Simulation summary

## cubic GaP
HSE06 results
theoretical smallest valence-to-conduction band gap at the same k-point: 2.566 eV
expt.: smallest direct gap 2.78 eV (298 K, at zone centre)

## CrMoCN (P-6m2), (11-20) surface, film thickness 4.2 Å
PBE results
remark: doubtful: it includes the strain energy of another functional's geometry
E_surf: 2.99 J m-2

## bcc Sr, (001) surface, film thickness 16.3 Å
r2SCAN results
work function Φ: 2.52 eV
expt.: Sr (phase not stated): work function 2.59 eV (polycrystal, not well substantiated, thermionic)

## C40 CrSi₂, (0001) surface, film thickness 10.6 Å
PBE results
remark: doubtful
work function Φ: 4.25 eV
expt.: CrSi2 (P6222): work function 3.7 eV

## NaPF6 (Fm-3m), (001) surface, 7.8 Å film
PBE+D3(BJ) results
ionization potential (IP): 9.51 eV

## perovskite CsCdF₃, Cd-site Al, 1 of 7 replaced
PBEsol results
remark: doubtful
relative change in mean atomic volume: -1.459 %

## KInS₂ (R-3m)
PBEsol results
formation energy from the elements: -0.94 eV per atom

## α-PtO₂ (P-3m1)
r2SCAN+D3(BJ) results
effective mass of electrons: 0.88 m_e

## Be₅Cd (R32)
PBEsol results
cell volume per atom: 10.2 Å^3/atom

## La₃YO₆ (P3m1)
r2SCANh results
theoretical smallest valence-to-conduction band gap at the same k-point: 5.237 eV

## Ta₂NbGe₆ (C222), (001) surface, film thickness 6.8 Å
PBE results
⟨d_NN⟩: 2.658 Å
extent of the slab's atomic coordinates along the surface normal: 4.899 Å
shortest interatomic distance: 2.588 Å

## SnGeSTe (Cm)
PBEsol results
cell volume per atom: 25.1 Å^3/atom

## RuNi (R-3m)
PBEsol results
density of states N(E) averaged over approximately E_F ± 0.2 eV: 1.429 states/eV per atom

## TaWSe2Te2 (P3m1), neutral Ta interstitial, 24-atom cell, from the pure elements
PET-OMAD-S (machine-learned potential) results
remark: doubtful: it includes the strain energy of another functional's geometry
E_form: 2.82 eV

## PdPtS2 (I4122)
PBEsol results
K_0: 130 GPa

## Al4P2S3, (11-20) film, about 8 Å thick (on the ordered crystal's own axes)
PBE results
unit-cell parameter a: 3.485 Å
lattice parameter b: 13.06 Å
⟨d_NN⟩: 2.285 Å
thickness t measured between outermost atomic centres: 8.689 Å

## Co2PtPd (Pmmm), (110) surface, 6.5 Å film
PBEsol results
density of states N(E) averaged over approximately E_F ± 0.2 eV: 1.201 states/eV per atom
spin polarization near the Fermi level: -76.58 %
maximum site-projected spin moment: 2.008 μB

## FeB-type TiSi (Pnma)
PET-OMat-S (machine-learned potential) results
formation energy from the elements: -0.77 eV per atom
expt.: formation enthalpy -39.2 kcal/mol (298 K)

## SnSiO4 (P21), (100) surface, 4.6 Å film
PBE results
⟨d_NN⟩: 1.698 Å
extent of the slab's atomic coordinates along the surface normal: 2.637 Å
shortest interatomic distance: 1.618 Å

## AlSb (R-3m), two-dimensional (2D) nanosheet, thickness 1 layer
r2SCAN+D4 results
remark: doubtful
work function Φ: 4.34 eV
expt.: AlSb (zincblende, F-43m): work function 4.86 eV

## TiRuV2O6 (R3)
PET-OMat-S (machine-learned potential) results
highest zone-center phonon frequency of the computed cell: 615.6 1/cm

## Al4PAs3 (Cm), (010) surface, 9.9 Å film
PBE0@PBE results
theoretical E_gap: 3.02 eV

## In₅PAs₃Sb (Cm), neutral As-site vacancy (site 2 of 3), 30-atom cell, chemical potentials of the pure elements
PBEsol results
remark: doubtful
E_form: 2.24 eV

## VTaNbC₃ (P3m1), Nb-site Hf, 1 of 4 replaced
revTPSS results
remark: doubtful: it includes the strain energy of another functional's geometry
substitutional energy: -0.93 eV